Computed values

Within PBE0@PBE, antifluorite Li2Te (space group Fm-3m) is found to have a computed direct gap E_g,dir of 4.611 eV.